Simulation summary

Crystal, System, Theory, Remark, Mixing enthalpy ΔH_mix with respect to CrSBr and CoSBr in the same 2D structure [meV/atom]
Cr3CoS4Br4, sheet, r2SCAN, doubtful: it includes the strain energy of another functional's geometry, 23.96